crystal	space group	theory	result
Ga4HfSb4ScZr2	Imm2	DFT-HSE06	heat of formation -0.5 eV atom⁻¹
AlCuRu	Fmmm	HSEsol	near-Fermi-level density of states (DOS, window half-width ≈ 0.2 eV) 0.281 states/eV per atom